Simulation summary

r2SCAN+rVV10 gives AgAlO2(11-20) [P6_3/mmc] on SrCaSi(101) [Pnma] a work per unit area to separate the interface into two free surfaces of 2.08 J m-2, a shortest interatomic distance across the interface of 2.23 Å and an interface dipole Δ of 0.81 eV.